Relaxed structures from a DFT study of these cases:
- HfCl4 adsorbed on a full inhibitor layer of (dimethylamino)trimethylsilane (bound by SiMe3(NMe2) → SiC5H14N* + ½ H2; 2.0 per nm²) on bare Rh(111)
- the reaction HfCl4 → HfCl3* + Cl* at a full inhibitor layer of (dimethylamino)trimethylsilane (bound by SiMe3(NMe2) → SiC5H14N* + ½ H2; 2.0 per nm²) on bare Rh(111)
- the reaction HfCl4 → HfCl4* (between the inhibitors) at a full inhibitor layer of (dimethylamino)trimethylsilane (bound by SiMe3(NMe2) → SiC5H14N* + ½ H2; 2.0 per nm²) on bare Rh(111)
- the reaction [C5H14NSi]* + HfCl4 → Cl* + [C5H14NSi]HfCl3* at a full inhibitor layer of (dimethylamino)trimethylsilane (bound by SiMe3(NMe2) → SiC5H14N* + ½ H2; 2.0 per nm²) on bare Rh(111)
- HfCl4 adsorbed on a full inhibitor layer of (dimethylamino)trimethylsilane (bound by SiMe3(NMe2) → SiC5H14N* + ½ H2; 2.0 per nm²), less one molecule per cell, on bare Rh(111)
- the reaction HfCl4 → HfCl3* + Cl* at a full inhibitor layer of (dimethylamino)trimethylsilane (bound by SiMe3(NMe2) → SiC5H14N* + ½ H2; 2.0 per nm²), less one molecule per cell, on bare Rh(111)

They can include metastable forms and reference structures, such as a clean host or a free molecule. Learned potentials proposed many of the starting structures, and made any amorphous part.

A slab (C10Cl4H28HfN2Rh64Si2, net moment 3.5 μB), relaxed in r2SCAN+rVV10 with the first 32 atoms held:
111
Lattice="10.7142 0 0 -5.3571 9.2788 0 0 0 27.5" pbc="T T F"
Rh 0 1.546 6
Rh 2.679 1.546 6
Rh 5.357 1.546 6
Rh 8.036 1.546 6
Rh -1.339 3.866 6
Rh 1.339 3.866 6
Rh 4.018 3.866 6
Rh 6.696 3.866 6
Rh -2.679 6.186 6
Rh 0 6.186 6
Rh 2.679 6.186 6
Rh 5.357 6.186 6
Rh -4.018 8.506 6
Rh -1.339 8.506 6
Rh 1.339 8.506 6
Rh 4.018 8.506 6
Rh 1.339 0.773 8.187
Rh 4.018 0.773 8.187
Rh 6.696 0.773 8.187
Rh 9.375 0.773 8.187
Rh 0 3.093 8.187
Rh 2.679 3.093 8.187
Rh 5.357 3.093 8.187
Rh 8.036 3.093 8.187
Rh -1.339 5.413 8.187
Rh 1.339 5.413 8.187
Rh 4.018 5.413 8.187
Rh 6.696 5.413 8.187
Rh -2.679 7.732 8.187
Rh 0 7.732 8.187
Rh 2.679 7.732 8.187
Rh 5.357 7.732 8.187
Rh 2.678 0.003 10.331
Rh 1.326 2.317 10.349
Rh 4.016 2.312 10.35
Rh 6.692 2.31 10.34
Rh 2.665 4.638 10.342
Rh 5.358 4.635 10.329
Rh -1.338 6.963 10.333
Rh 4.009 6.967 10.335
Rh 6.689 6.962 10.345
Rh 5.359 0.003 10.377
Rh 8.023 0.004 10.353
Rh 10.704 0.015 10.352
Rh -1.342 2.323 10.378
Rh -2.672 4.627 10.359
Rh -0.02 4.631 10.363
Rh 1.328 6.979 10.362
Rh 8.02 1.544 12.464
Rh 2.665 1.556 12.48
Rh 1.335 3.877 12.495
Rh 3.998 3.885 12.479
Rh 6.672 3.882 12.464
Rh -2.694 6.194 12.49
Rh -0.016 6.185 12.474
Rh 2.677 6.182 12.48
Rh 5.346 6.189 12.504
Rh -4.025 8.49 12.488
Rh -1.362 8.496 12.488
Rh 4.015 8.491 12.48
Rh 0.002 1.535 12.61
Rh 5.33 1.561 12.602
Rh -1.349 3.872 12.69
Rh 1.337 8.514 12.677
C 4.97 1.725 14.644
C 0.273 1.309 14.663
H 7.691 2.235 14.712
H 3.885 1.851 14.808
H 7.048 3.874 14.789
H 0.457 6.653 14.826
H -1.779 7.95 14.846
H 1.351 1.172 14.854
N -1.578 3.78 14.91
H 1.659 4.338 14.903
H 3.532 8.274 14.9
N 1.444 8.496 14.9
H -0.21 0.39 14.999
H 5.434 2.64 15.019
H -2.434 5.7 15.04
H 2.201 6.54 15.032
H 8.348 0.657 15.132
C 7.818 3.203 15.198
C 1.309 7.099 15.332
H -0.701 5.635 15.381
C 2.774 8.906 15.384
C -1.636 5.119 15.52
Cl 4.81 5.484 15.522
Si 5.427 0.218 15.6
Si -0.202 2.805 15.63
C 1.29 3.901 15.841
C -1.434 8.41 15.783
H -2.249 9.051 16.133
H 2.096 3.267 16.228
H 7.648 3.111 16.279
H 1.196 7.02 16.425
H -1.296 7.62 16.525
H 2.85 8.774 16.473
H 1.131 4.704 16.564
H -1.852 5.047 16.597
C 5.953 0.668 17.349
H 6.786 1.372 17.388
H 9.179 1.582 17.391
C -0.764 2.355 17.37
Hf 5.128 6.096 17.709
Cl -4.7 8.223 17.732
H 5.102 1.151 17.838
H 0.099 1.96 17.913
H -1.133 3.216 17.933
H 0.865 9.074 17.952
Cl 6.565 4.594 18.718
Cl 3.09 6.078 18.793

A slab (C10Cl4H28HfN2Rh64Si2, net moment 3.3 μB), relaxed in r2SCAN+rVV10 with the first 32 atoms held:
111
Lattice="10.7142 0 0 -5.3571 9.2788 0 0 0 27.5" pbc="T T F"
Rh 0 1.546 6
Rh 2.679 1.546 6
Rh 5.357 1.546 6
Rh 8.036 1.546 6
Rh -1.339 3.866 6
Rh 1.339 3.866 6
Rh 4.018 3.866 6
Rh 6.696 3.866 6
Rh -2.679 6.186 6
Rh 0 6.186 6
Rh 2.679 6.186 6
Rh 5.357 6.186 6
Rh -4.018 8.506 6
Rh -1.339 8.506 6
Rh 1.339 8.506 6
Rh 4.018 8.506 6
Rh 1.339 0.773 8.187
Rh 4.018 0.773 8.187
Rh 6.696 0.773 8.187
Rh 9.375 0.773 8.187
Rh 0 3.093 8.187
Rh 2.679 3.093 8.187
Rh 5.357 3.093 8.187
Rh 8.036 3.093 8.187
Rh -1.339 5.413 8.187
Rh 1.339 5.413 8.187
Rh 4.018 5.413 8.187
Rh 6.696 5.413 8.187
Rh -2.679 7.732 8.187
Rh 0 7.732 8.187
Rh 2.679 7.732 8.187
Rh 5.357 7.732 8.187
Rh 2.676 0 10.342
Rh 8.034 0.006 10.336
Rh 4.004 2.324 10.328
Rh 2.665 4.638 10.337
Rh 5.356 4.639 10.335
Rh -4.022 6.966 10.35
Rh 1.328 6.961 10.338
Rh 4.014 6.967 10.337
Rh -0.014 9.276 10.341
Rh -0.003 0.016 10.355
Rh -1.335 2.331 10.369
Rh 1.337 2.314 10.376
Rh 6.686 2.312 10.359
Rh -2.669 4.639 10.36
Rh -0.019 4.634 10.368
Rh -1.345 6.968 10.35
Rh 8.024 1.542 12.467
Rh 2.642 1.565 12.519
Rh 5.377 1.563 12.512
Rh 1.33 3.885 12.498
Rh 4.009 3.898 12.478
Rh 6.672 3.885 12.48
Rh -2.688 6.212 12.494
Rh -0.01 6.213 12.488
Rh 2.672 6.19 12.491
Rh 5.345 6.188 12.506
Rh -4.045 8.488 12.499
Rh 1.362 8.49 12.502
Rh 4.009 8.492 12.49
Rh -0.02 1.533 12.607
Rh -1.337 8.521 12.603
Rh -1.368 3.876 12.67
C 4.045 0.636 14.183
H 4.935 1.357 14.343
H 3.135 1.32 14.362
H 1.444 4.609 14.635
C -0.104 1.26 14.669
H 1.269 8.949 14.712
H 7.032 3.723 14.791
H 9.759 0.616 14.937
N -1.565 3.838 14.868
H -2.43 5.756 14.95
H 0.799 0.718 14.972
H 7.853 2.154 14.968
H -0.667 5.754 15.119
C 7.877 3.206 15.273
H -3.357 7.838 15.285
C -1.578 5.217 15.387
Si -0.178 2.873 15.548
H 2.26 3.301 15.49
C 1.362 3.925 15.5
H 1.96 7.551 15.543
Cl 4.709 5.544 15.558
C 1.335 8.442 15.69
Si -1.331 9.135 15.91
N 0.021 8.077 16.175
C -2.942 8.235 16.218
H 7.742 3.277 16.361
H 1.407 4.556 16.394
H 1.874 9.121 16.376
H -1.697 5.217 16.48
H -3.676 8.916 16.656
H 5.045 1.889 16.931
H -2.809 7.404 16.914
H 3.283 1.986 17.021
C 4.135 1.306 17.108
C -0.539 2.612 17.377
H 0.693 6.482 17.368
C 0.124 7.415 17.465
H 9.329 1.946 17.558
H 0.341 2.147 17.834
Hf 4.773 5.985 17.809
H -0.716 3.551 17.911
H -0.861 7.161 17.861
H 4.166 0.955 18.144
H 0.641 8.035 18.215
Cl 4.429 8.238 18.16
Cl 6.798 5.281 18.683
Cl 3.08 4.809 18.842

A slab (C10H28N2Rh64Si2, net moment 3.6 μB), relaxed in r2SCAN+rVV10 with the first 32 atoms held:
106
Lattice="10.7142 0 0 -5.3571 9.2788 0 0 0 25" pbc="T T F"
Rh 0 1.546 6
Rh 2.679 1.546 6
Rh 5.357 1.546 6
Rh 8.036 1.546 6
Rh -1.339 3.866 6
Rh 1.339 3.866 6
Rh 4.018 3.866 6
Rh 6.696 3.866 6
Rh -2.679 6.186 6
Rh 0 6.186 6
Rh 2.679 6.186 6
Rh 5.357 6.186 6
Rh -4.018 8.506 6
Rh -1.339 8.506 6
Rh 1.339 8.506 6
Rh 4.018 8.506 6
Rh 1.339 0.773 8.187
Rh 4.018 0.773 8.187
Rh 6.696 0.773 8.187
Rh 9.375 0.773 8.187
Rh 0 3.093 8.187
Rh 2.679 3.093 8.187
Rh 5.357 3.093 8.187
Rh 8.036 3.093 8.187
Rh -1.339 5.413 8.187
Rh 1.339 5.413 8.187
Rh 4.018 5.413 8.187
Rh 6.696 5.413 8.187
Rh -2.679 7.732 8.187
Rh 0 7.732 8.187
Rh 2.679 7.732 8.187
Rh 5.357 7.732 8.187
Rh 2.68 0.004 10.332
Rh 8.023 0.005 10.349
Rh 1.328 2.32 10.348
Rh 6.692 2.312 10.341
Rh 2.665 4.638 10.344
Rh 5.357 4.637 10.332
Rh -1.338 6.964 10.332
Rh 4.009 6.968 10.335
Rh 6.69 6.963 10.342
Rh -0.009 0.016 10.351
Rh 5.361 0.002 10.38
Rh -1.342 2.324 10.377
Rh 4.018 2.312 10.355
Rh -0.02 4.631 10.364
Rh 8.041 4.627 10.358
Rh 1.328 6.979 10.365
Rh 8.02 1.549 12.462
Rh 2.666 1.556 12.483
Rh 1.335 3.881 12.495
Rh 4.002 3.891 12.487
Rh 6.669 3.883 12.473
Rh -2.697 6.196 12.487
Rh -0.016 6.186 12.474
Rh 2.68 6.183 12.489
Rh 5.346 6.187 12.498
Rh -4.025 8.489 12.486
Rh -1.361 8.496 12.489
Rh 4.02 8.49 12.476
Rh 0.002 1.54 12.604
Rh 5.335 1.561 12.605
Rh -1.361 3.869 12.686
Rh 1.339 8.507 12.678
C 4.986 1.724 14.65
C 0.318 1.365 14.655
H 1.404 1.283 14.829
H 3.898 1.803 14.816
H 7.043 3.991 14.824
H 3.621 8.374 14.84
H 8.395 0.755 14.917
H 7.631 2.33 14.874
N -1.58 3.833 14.897
H 1.65 4.409 14.895
H -1.699 7.958 14.882
N 1.53 8.537 14.893
H -0.117 0.431 15.015
H 5.414 2.66 15.015
H -2.43 5.752 15.045
H 0.628 6.65 15.006
H -0.671 5.713 15.088
H 2.385 6.621 15.056
C 7.803 3.327 15.266
C 2.859 9.03 15.287
C -1.56 5.204 15.427
C 1.495 7.158 15.403
Si 5.501 0.232 15.605
Si -0.197 2.856 15.61
C 1.281 3.97 15.831
C -1.334 8.397 15.82
H 2.091 3.349 16.226
H -2.146 9.018 16.212
H 7.667 3.334 16.356
H 2.984 9.002 16.378
H 1.101 4.774 16.547
H -1.601 5.208 16.527
H 1.48 7.136 16.504
H -1.157 7.592 16.536
C 6.046 0.703 17.344
C -0.748 2.383 17.347
H 6.856 1.434 17.36
H 9.159 1.649 17.358
H 5.189 1.161 17.847
H 0.108 1.929 17.854
H -1.063 3.241 17.947
H 0.997 9.122 17.945

A slab (C10Cl4H28HfN2Rh64Si2, net moment 6.1 μB), relaxed in r2SCAN+rVV10 with the first 32 atoms held:
111
Lattice="10.7142 0 0 -5.3571 9.2788 0 0 0 27.5" pbc="T T F"
Rh 0 1.546 6
Rh 2.679 1.546 6
Rh 5.357 1.546 6
Rh 8.036 1.546 6
Rh -1.339 3.866 6
Rh 1.339 3.866 6
Rh 4.018 3.866 6
Rh 6.696 3.866 6
Rh -2.679 6.186 6
Rh 0 6.186 6
Rh 2.679 6.186 6
Rh 5.357 6.186 6
Rh -4.018 8.506 6
Rh -1.339 8.506 6
Rh 1.339 8.506 6
Rh 4.018 8.506 6
Rh 1.339 0.773 8.187
Rh 4.018 0.773 8.187
Rh 6.696 0.773 8.187
Rh 9.375 0.773 8.187
Rh 0 3.093 8.187
Rh 2.679 3.093 8.187
Rh 5.357 3.093 8.187
Rh 8.036 3.093 8.187
Rh -1.339 5.413 8.187
Rh 1.339 5.413 8.187
Rh 4.018 5.413 8.187
Rh 6.696 5.413 8.187
Rh -2.679 7.732 8.187
Rh 0 7.732 8.187
Rh 2.679 7.732 8.187
Rh 5.357 7.732 8.187
Rh 2.68 0.008 10.331
Rh 5.353 0.01 10.33
Rh 8.036 0.007 10.329
Rh 1.336 2.333 10.323
Rh 6.685 2.317 10.341
Rh -2.671 4.631 10.35
Rh 5.358 4.619 10.297
Rh -4.014 6.969 10.335
Rh -1.337 6.962 10.321
Rh 4.012 6.974 10.341
Rh 4.021 2.338 10.372
Rh 9.363 2.316 10.391
Rh -0.009 4.631 10.351
Rh 2.673 4.639 10.355
Rh 1.362 6.958 10.386
Rh 5.352 9.269 10.409
Rh 5.403 6.163 12.44
Rh 2.71 1.531 12.468
Rh 0.013 1.556 12.513
Rh 8.033 1.572 12.493
Rh 4.034 3.857 12.527
Rh 6.69 3.881 12.477
Rh -2.67 6.19 12.484
Rh -0.007 6.191 12.466
Rh 2.639 6.169 12.523
Rh -1.354 8.49 12.464
Rh 1.311 8.482 12.509
Rh 5.347 1.535 12.61
Rh 1.31 3.838 12.568
Rh -3.998 8.513 12.625
Rh 4.007 8.524 12.61
Rh -1.373 3.909 12.664
C 6.411 0.795 14.217
H 0.248 1.763 14.332
C 0.998 2.651 14.27
H 1.24 8.937 14.307
H 7.426 1.256 14.364
H 1.926 2.197 14.646
Cl 3.52 5.208 14.614
H -2.538 5.946 14.679
H -0.776 6.184 14.811
Hf 5.37 7.006 14.75
H 7.245 3.656 14.92
N -1.415 4.172 14.897
Cl -3.635 8.718 15.073
H 3.727 2.263 15.19
C -1.616 5.597 15.181
H -1.091 8.274 15.196
Cl 3.691 8.651 15.182
H 8.355 2.376 15.479
C 8.163 3.443 15.487
Si 0.161 3.603 15.628
H 1.242 5.876 15.773
Si 5.581 0.909 15.972
H 4.874 3.293 16.019
C 4.384 2.319 16.058
C -0.57 8.518 16.124
H -1.759 5.785 16.252
H 0.189 7.752 16.285
C 1.01 5.048 16.44
H 8.005 3.766 16.519
H -0.685 1.495 16.719
Cl 6 5.861 16.773
H 1.945 4.707 16.889
H -1.288 8.469 16.946
H 3.788 2.269 16.974
C -0.17 2.405 17.029
H 0.368 5.411 17.248
N 6.674 1.088 17.304
H 1.977 8.361 17.292
H 0.802 2.106 17.433
H 6.187 3.098 17.74
H -0.735 2.866 17.844
C 1.986 9.241 17.931
H 8.392 0.199 18.148
C 6.667 2.234 18.194
H 7.69 2.52 18.467
H 1.501 8.977 18.882
H 6.137 2.004 19.131

A slab (C10Cl4H28HfN2Rh64Si2, net moment 6.3 μB), relaxed in r2SCAN+rVV10 with the first 32 atoms held:
111
Lattice="10.7142 0 0 -5.3571 9.2788 0 0 0 27.5" pbc="T T F"
Rh 0 1.546 6
Rh 2.679 1.546 6
Rh 5.357 1.546 6
Rh 8.036 1.546 6
Rh -1.339 3.866 6
Rh 1.339 3.866 6
Rh 4.018 3.866 6
Rh 6.696 3.866 6
Rh -2.679 6.186 6
Rh 0 6.186 6
Rh 2.679 6.186 6
Rh 5.357 6.186 6
Rh -4.018 8.506 6
Rh -1.339 8.506 6
Rh 1.339 8.506 6
Rh 4.018 8.506 6
Rh 1.339 0.773 8.187
Rh 4.018 0.773 8.187
Rh 6.696 0.773 8.187
Rh 9.375 0.773 8.187
Rh 0 3.093 8.187
Rh 2.679 3.093 8.187
Rh 5.357 3.093 8.187
Rh 8.036 3.093 8.187
Rh -1.339 5.413 8.187
Rh 1.339 5.413 8.187
Rh 4.018 5.413 8.187
Rh 6.696 5.413 8.187
Rh -2.679 7.732 8.187
Rh 0 7.732 8.187
Rh 2.679 7.732 8.187
Rh 5.357 7.732 8.187
Rh 2.683 0.011 10.32
Rh 5.348 0.014 10.334
Rh 8.039 0.009 10.337
Rh 1.333 2.324 10.309
Rh -0.009 4.634 10.339
Rh 2.681 4.634 10.343
Rh 5.359 4.632 10.307
Rh -1.35 6.964 10.323
Rh 1.348 6.972 10.345
Rh 4.016 2.314 10.355
Rh 6.689 2.323 10.35
Rh 9.368 2.316 10.397
Rh -2.669 4.624 10.381
Rh 6.686 6.949 10.355
Rh 4.033 6.969 10.367
Rh 5.345 9.276 10.375
Rh -0.003 6.195 12.447
Rh 0.009 1.538 12.518
Rh 2.685 1.53 12.513
Rh 8.04 1.573 12.5
Rh 4.004 3.845 12.466
Rh 1.337 3.856 12.535
Rh 6.707 3.88 12.508
Rh -2.664 6.201 12.514
Rh 2.636 6.182 12.461
Rh -3.99 8.502 12.542
Rh -1.37 8.495 12.482
Rh 1.316 8.483 12.502
Rh 5.347 1.502 12.599
Rh 5.357 6.186 12.602
Rh 4.007 8.497 12.605
Rh -1.321 3.913 12.669
C 1.211 2.515 14.141
C 6.423 0.838 14.24
H 0.352 1.763 14.347
H 1.285 8.991 14.325
H 7.424 1.33 14.393
Cl 5.18 4.575 14.353
H 2.11 1.971 14.507
H 1.672 6.02 14.831
H -0.647 6.204 14.79
Hf 5.992 7.692 14.845
N -1.054 4.136 14.869
H -2.366 5.782 14.914
Cl 3.734 8.411 15.129
H 7.69 3.442 15.16
C -1.358 5.519 15.256
H -1.2 8.363 15.257
H 8.953 2.21 15.409
Si 0.657 3.772 15.411
H 3.719 2.368 15.488
C 8.69 3.257 15.557
C 1.713 5.289 15.646
H 2.754 4.958 15.73
Si 5.622 0.891 16.018
H 0.249 7.714 16.028
C -0.517 8.487 16.105
Cl 1.64 0.102 16.166
C 4.386 2.242 16.34
H -1.334 5.648 16.347
H 4.829 3.211 16.564
H 8.683 3.474 16.628
H 1.451 5.785 16.586
Cl 6.37 6.184 16.696
H -1.084 8.331 17.025
C 0.526 3.064 17.14
H 3.794 1.927 17.204
H -0.017 2.123 17.208
H 1.952 8.238 17.247
N 6.805 1.007 17.279
H 1.536 2.891 17.521
H 6.596 3.074 17.678
H 0.05 3.796 17.8
C 2.088 9.123 17.865
H 8.525 0.002 17.977
C 6.95 2.159 18.15
H 8.005 2.305 18.413
H 1.678 8.907 18.862
H 6.399 2.025 19.092

A slab (C10Cl4H28HfN2Rh64Si2, net moment 4.5 μB), relaxed in r2SCAN+rVV10 with the first 32 atoms held:
111
Lattice="10.7142 0 0 -5.3571 9.2788 0 0 0 27.5" pbc="T T F"
Rh 0 1.546 6
Rh 2.679 1.546 6
Rh 5.357 1.546 6
Rh 8.036 1.546 6
Rh -1.339 3.866 6
Rh 1.339 3.866 6
Rh 4.018 3.866 6
Rh 6.696 3.866 6
Rh -2.679 6.186 6
Rh 0 6.186 6
Rh 2.679 6.186 6
Rh 5.357 6.186 6
Rh -4.018 8.506 6
Rh -1.339 8.506 6
Rh 1.339 8.506 6
Rh 4.018 8.506 6
Rh 1.339 0.773 8.187
Rh 4.018 0.773 8.187
Rh 6.696 0.773 8.187
Rh 9.375 0.773 8.187
Rh 0 3.093 8.187
Rh 2.679 3.093 8.187
Rh 5.357 3.093 8.187
Rh 8.036 3.093 8.187
Rh -1.339 5.413 8.187
Rh 1.339 5.413 8.187
Rh 4.018 5.413 8.187
Rh 6.696 5.413 8.187
Rh -2.679 7.732 8.187
Rh 0 7.732 8.187
Rh 2.679 7.732 8.187
Rh 5.357 7.732 8.187
Rh 2.671 0.008 10.324
Rh 5.352 0.013 10.346
Rh 8.033 0.009 10.329
Rh 2.667 4.632 10.345
Rh 5.353 4.636 10.33
Rh -1.341 6.966 10.322
Rh 4.014 6.967 10.336
Rh -0.009 0.018 10.353
Rh 1.324 2.319 10.355
Rh 4.017 2.328 10.387
Rh 6.681 2.311 10.356
Rh 9.367 2.324 10.382
Rh -0.023 4.626 10.36
Rh 8.034 4.625 10.355
Rh 1.35 6.953 10.366
Rh 6.675 6.956 10.365
Rh 2.656 1.538 12.482
Rh 8.009 1.531 12.483
Rh 4.006 3.847 12.504
Rh 1.31 3.865 12.488
Rh 6.684 3.859 12.465
Rh -2.68 6.209 12.472
Rh -0.018 6.194 12.473
Rh 2.643 6.218 12.524
Rh 5.388 6.216 12.52
Rh -4.017 8.509 12.487
Rh -1.351 8.505 12.479
Rh 1.32 8.515 12.504
Rh 4.001 8.527 12.484
Rh -0.008 1.539 12.636
Rh 5.337 1.511 12.712
Rh -1.365 3.882 12.662
Cl 4.085 5.52 14.449
H 0.839 7.573 14.617
C 0.004 1.339 14.713
C 4.937 1.76 14.753
H 3.872 2.082 14.771
H 7.051 4.093 14.797
H 1.438 4.644 14.771
H 7.672 2.438 14.856
N -1.568 3.94 14.87
H -0.633 5.813 14.908
H 7.84 0.28 15.022
H 10.003 0.559 14.988
H 0.999 0.96 14.99
H -2.392 5.87 14.99
H -1.866 8.091 15.019
H 5.484 2.646 15.091
C 7.819 3.443 15.247
C -1.504 5.329 15.341
Si -0.227 2.935 15.592
C 1.311 3.984 15.639
H 2.197 3.343 15.669
H 2.099 7.042 15.722
C 1.092 7.478 15.708
C -1.856 8.584 15.999
C 7.679 0.229 16.113
Si 4.868 0.548 16.128
H -2.806 9.122 16.081
H 0.36 6.803 16.159
H 7.678 3.467 16.34
H -1.478 5.382 16.442
N 1.056 8.795 16.393
H 1.332 4.603 16.542
H 3.187 8.957 16.53
H 7.648 1.221 16.551
H -1.844 7.827 16.787
C -0.646 2.697 17.421
H 9.268 1.991 17.641
H 3.875 2.122 17.705
C 4.748 1.464 17.757
H 0.257 2.308 17.904
H -0.886 3.64 17.92
H 5.614 2.102 17.951
Cl 3.404 6.385 18.178
Hf 1.616 7.858 18.223
H 4.607 0.809 18.623
Cl -0.24 6.787 19.089
Cl 7.583 0.287 19.648

A slab (C10Cl4H28HfN2Rh64Si2, net moment 4.7 μB), relaxed in r2SCAN+rVV10 with the first 32 atoms held:
111
Lattice="10.7142 0 0 -5.3571 9.2788 0 0 0 27.5" pbc="T T F"
Rh 0 1.546 6
Rh 2.679 1.546 6
Rh 5.357 1.546 6
Rh 8.036 1.546 6
Rh -1.339 3.866 6
Rh 1.339 3.866 6
Rh 4.018 3.866 6
Rh 6.696 3.866 6
Rh -2.679 6.186 6
Rh 0 6.186 6
Rh 2.679 6.186 6
Rh 5.357 6.186 6
Rh -4.018 8.506 6
Rh -1.339 8.506 6
Rh 1.339 8.506 6
Rh 4.018 8.506 6
Rh 1.339 0.773 8.187
Rh 4.018 0.773 8.187
Rh 6.696 0.773 8.187
Rh 9.375 0.773 8.187
Rh 0 3.093 8.187
Rh 2.679 3.093 8.187
Rh 5.357 3.093 8.187
Rh 8.036 3.093 8.187
Rh -1.339 5.413 8.187
Rh 1.339 5.413 8.187
Rh 4.018 5.413 8.187
Rh 6.696 5.413 8.187
Rh -2.679 7.732 8.187
Rh 0 7.732 8.187
Rh 2.679 7.732 8.187
Rh 5.357 7.732 8.187
Rh 2.664 0.002 10.321
Rh 5.353 0.007 10.328
Rh 8.045 0.005 10.334
Rh 1.323 2.316 10.347
Rh 6.696 2.322 10.344
Rh -0.007 4.628 10.35
Rh 5.359 4.645 10.349
Rh -1.344 6.958 10.323
Rh 4.014 6.966 10.33
Rh 10.699 0.015 10.367
Rh -1.344 2.328 10.396
Rh 4.022 2.313 10.354
Rh -2.67 4.63 10.364
Rh 2.673 4.64 10.356
Rh 1.343 6.964 10.367
Rh 6.682 6.953 10.352
Rh 2.669 1.541 12.488
Rh 8.038 1.577 12.473
Rh 4.023 3.832 12.481
Rh 1.343 3.854 12.487
Rh 6.68 3.879 12.489
Rh -2.69 6.198 12.48
Rh -0.012 6.186 12.466
Rh 2.663 6.174 12.534
Rh -4.003 8.509 12.478
Rh -1.38 8.486 12.462
Rh 1.293 8.485 12.5
Rh 4.018 8.503 12.509
Rh -0.002 1.54 12.644
Rh 5.334 1.536 12.625
Rh 5.357 6.178 12.554
Rh -1.332 3.896 12.677
C 6.285 0.665 14.301
H 1.03 8.812 14.371
Cl 3.971 6.927 14.501
H 2.941 0.741 14.631
H 7.269 1.083 14.589
C -0.248 1.306 14.704
H 1.877 4.257 14.691
H 9.499 0.828 14.913
N -1.297 4.112 14.888
H 7.341 4.509 14.906
H 0.033 5.758 14.858
H -1.694 6.179 14.972
H 0.513 0.598 15.061
H 7.788 2.824 15.23
H 4.661 3.497 15.332
C -0.926 5.472 15.308
C 8.066 3.86 15.415
H -2.057 8.532 15.425
C 3.373 0.334 15.586
Si 5.086 1.11 15.614
Si -0.106 2.914 15.575
C 1.583 3.704 15.597
H 2.33 2.919 15.724
H 0.08 7.607 16.144
C 4.993 2.879 16.172
H 2.61 0.676 16.313
H 1.752 8.136 16.288
H 1.678 4.395 16.442
H -0.851 5.527 16.405
H 5.96 3.26 16.494
H 8.026 4.066 16.494
C 0.794 8.09 16.814
H 4.287 3.012 16.995
N 5.681 0.177 17.177
H 7.581 1.085 17.246
C -0.548 2.739 17.403
H 9.192 2.284 17.577
H 0.925 7.483 17.716
Cl -2.962 7.213 17.778
C 6.748 0.875 17.924
H 0.197 2.09 17.87
H -0.522 3.691 17.942
Hf -1.565 9.038 18.168
H 6.376 1.814 18.333
H 7.107 0.248 18.74
Cl 2.729 1.663 18.945
Cl -0.493 8.314 20.099

A slab (C10H28N2Rh64Si2, net moment 3.4 μB), relaxed in r2SCAN+rVV10 with the first 32 atoms held:
106
Lattice="10.7142 0 0 -5.3571 9.2788 0 0 0 25" pbc="T T F"
Rh 0 1.546 6
Rh 2.679 1.546 6
Rh 5.357 1.546 6
Rh 8.036 1.546 6
Rh -1.339 3.866 6
Rh 1.339 3.866 6
Rh 4.018 3.866 6
Rh 6.696 3.866 6
Rh -2.679 6.186 6
Rh 0 6.186 6
Rh 2.679 6.186 6
Rh 5.357 6.186 6
Rh -4.018 8.506 6
Rh -1.339 8.506 6
Rh 1.339 8.506 6
Rh 4.018 8.506 6
Rh 1.339 0.773 8.187
Rh 4.018 0.773 8.187
Rh 6.696 0.773 8.187
Rh 9.375 0.773 8.187
Rh 0 3.093 8.187
Rh 2.679 3.093 8.187
Rh 5.357 3.093 8.187
Rh 8.036 3.093 8.187
Rh -1.339 5.413 8.187
Rh 1.339 5.413 8.187
Rh 4.018 5.413 8.187
Rh 6.696 5.413 8.187
Rh -2.679 7.732 8.187
Rh 0 7.732 8.187
Rh 2.679 7.732 8.187
Rh 5.357 7.732 8.187
Rh 2.669 0.002 10.329
Rh 5.349 0.01 10.339
Rh 8.035 0.009 10.333
Rh 4.013 2.316 10.346
Rh 2.673 4.636 10.342
Rh 5.36 4.637 10.341
Rh -1.344 6.959 10.331
Rh 4.015 6.97 10.341
Rh 6.692 6.961 10.342
Rh -0.01 0.018 10.356
Rh 1.325 2.319 10.351
Rh 6.693 2.319 10.35
Rh 9.367 2.328 10.407
Rh -2.669 4.629 10.367
Rh -0.007 4.631 10.355
Rh 1.334 6.971 10.36
Rh 2.683 1.542 12.483
Rh 8.036 1.562 12.496
Rh 1.354 3.862 12.497
Rh 4.031 3.858 12.492
Rh 6.677 3.891 12.499
Rh -2.7 6.197 12.486
Rh 0.003 6.189 12.472
Rh 2.685 6.183 12.494
Rh 5.343 6.183 12.504
Rh -4.03 8.493 12.49
Rh -1.384 8.486 12.478
Rh 1.319 8.475 12.532
Rh 4.022 8.484 12.489
Rh 0.002 1.534 12.62
Rh 5.337 1.532 12.596
Rh -1.331 3.896 12.684
C 6.326 0.694 14.237
H 1.101 8.83 14.371
H 7.326 1.114 14.502
H 1.878 4.385 14.56
C -0.156 1.321 14.687
H 9.61 0.824 14.938
N -1.28 4.092 14.89
H 7.333 4.339 14.945
H -0.057 5.835 14.878
H 0.641 0.65 15.032
H 2.912 0.81 15.05
H -1.808 6.132 14.993
H -1.762 8.479 15.111
H 7.904 2.695 15.296
C -0.994 5.474 15.318
H 4.799 3.36 15.374
C 8.113 3.751 15.445
Si -0.014 2.946 15.539
C 1.642 3.795 15.465
C 3.575 0.164 15.634
H 2.429 3.045 15.554
Si 5.252 0.961 15.793
C 5.066 2.76 16.25
H 1.743 4.491 16.305
H -0.916 5.525 16.413
H 8.083 3.97 16.521
H 1.383 7.497 16.514
H 3.131 0.014 16.624
H 5.963 3.195 16.688
H -0.349 7.632 16.883
H 8.174 0.314 16.966
H 4.269 2.853 16.992
N 6.051 0.151 17.118
C 0.641 7.982 17.173
C -0.326 2.754 17.386
C 7.327 0.647 17.59
H 7.328 1.737 17.613
H -1.213 2.17 17.624
H 0.535 2.221 17.803
H -0.391 3.712 17.91
H 0.836 7.636 18.195
H 7.518 0.294 18.61
